First-principles data

epsilon-molybdenum(VI) oxide, Bi_Mo center, 12.5% Bi
functional: DFT-LDA
remark: doubtful: differences from other cells or methods may come from unequal k-meshes, smearings or other settings
maximum atom-resolved spin moment: 0.466 μ_B

Sc5Ru4Au(110) (space group P4/mmm), 6.8 Å film
functional: r²SCAN+SOC
remark: doubtful: it includes the strain energy of another functional's geometry
surface formation energy: 2.0 J/m²

LaMnFeSi2(100) (space group I-4m2), 5.9 Å film
functional: PET-OMat-S (machine-learned potential)
surface formation energy: 1.6 J/m²

Ti2Nb5Mo (space group I4/mmm)
functional: WC
density of electronic states g(E) within roughly 0.4 eV on either side of the Fermi level: 1.475 states/eV per atom

3C-elemental silver(311), 12.2 Å film
functional: GGA-PBEsol
density of electronic states g(E) within roughly 0.2 eV on either side of the Fermi level: 0.257 states/eV per atom

silicon dioxide (space group Cmc21), S_O center (site 5 of 5), 3.12% S
functional: TM
calculated largest energy gap near the Fermi level: 4.711 eV
calculated energy gap between occupied and unoccupied states: 4.711 eV
expt.: undoped SiO2 (quartz, P3121): band gap 9.0 eV (approximate)

CaMgF4, (001)-oriented slab, about 8 Å thick (on the ordered crystal's own axes), with Cl for the outermost F
functional: HSEsol
ionization potential: 8.4 eV

ScIn3GaN5 (space group Imm2), (100) surface, 5.2 Å film
functional: r2SCAN meta-GGA
remark: doubtful: the cells may differ in a second way, such as a distortion that only some of them made, so their differences needn't come from the stated change
ionization potential: 4.4 eV

LiPdH (space group P4/mmm)
functional: WC
calculated energy band gap: 0.0 eV

MoCo2Ni (space group I-4m2), V substituting for Mo, 1 in 9
functional: r2SCAN meta-GGA
remark: doubtful: it includes the strain energy of another functional's geometry
energy of substitution: -0.8 eV

Ba3Sr3As4P2 (space group P-62m)
functional: GGA-PBEsol
calculated largest energy gap near the Fermi level: 0.259 eV
calculated energy gap between occupied and unoccupied states: 0.259 eV

RuPt8 (space group I4/mmm), Pd_Pt center (next to 10 Pt and 2 Ru), 1 in 24
functional: optB86b-vdW
density of electronic states g(E) within roughly 0.4 eV on either side of the Fermi level: 1.537 states/eV per atom

Ba2Zn3In2 (space group C2/m), Ga_Zn center (4-fold site), 1 in 12
functional: r²SCAN+SOC
remark: doubtful: it includes the strain energy of another functional's geometry
energy of substitution: -0.5 eV

ZrNi2Si2 (space group I4/mmm)
functional: MS-B86bl
density of electronic states g(E) within roughly 0.4 eV on either side of the Fermi level: 0.590 states/eV per atom

Li2ZnSi(0001) (space group P63/mmc), 4.1 Å film
functional: HSE06 hybrid DFT
remark: doubtful: it includes the strain energy of another functional's geometry
surface formation energy: 0.4 J/m²

MnNi2Al3, (110)-oriented slab, about 8 Å thick
functional: GGA-PBEsol
density of electronic states g(E) within roughly 0.2 eV on either side of the Fermi level: 0.474 states/eV per atom
spin polarization P close to the Fermi level: -5.50 %
maximum atom-resolved spin moment: 3.021 μ_B

Ti6Ir7Al16 (space group Fm-3m), Pd_Ir center (site 1 of 2), 1 in 7
functional: mBEEF
remark: doubtful: it includes the strain energy of another functional's geometry
energy of substitution: 0.0 eV

NaBeSb(11-20) (space group P63/mmc), 6.2 Å film
functional: TASK
ionization potential: 4.6 eV

CoPt3Cu2(110) (space group Pmm2), 6.5 Å film
functional: EAM (force field)
surface formation energy: 2.1 J/m²

La2Ni3Pd3Au (space group Cm)
functional: GGA-PBEsol
density of electronic states g(E) within roughly 0.4 eV on either side of the Fermi level: 0.764 states/eV per atom

YSc7 (space group Fm-3m), neutral Y vacancy, 32-atom cell, Y-rich
functional: MACE-MPA-0 (machine-learned potential)
formation enthalpy: 1.8 eV

LaGaSe2 (space group Pmc21)
functional: r2SCAN meta-GGA
cell length a: 4.254 Å
unit cell dimension b: 5.870 Å
c-axis lattice parameter: 8.014 Å

Mn2ZnC (space group R3m)
functional: r2SCAN meta-GGA
remark: doubtful
volume: 11 Å³/atom

Sr2ZnTe2F2 (space group P-4m2), Co substituting for Zn, 1 in 4
functional: HSE06 hybrid DFT
calculated largest energy gap near the Fermi level: 1.953 eV
calculated energy gap between occupied and unoccupied states: 1.953 eV
total magnetic moment per cell: 3 μ_B
maximum atom-resolved spin moment: 2.551 μ_B